Computed values

Compound & Symmetry & System & Functional & Ionization energy [eV] \\
\hline
tetragonal GaIn2P2Sb & I-4m2, No. 119 & (1 0 0) facet, 8.4 Å film & DFT-LDA & 4.69 \\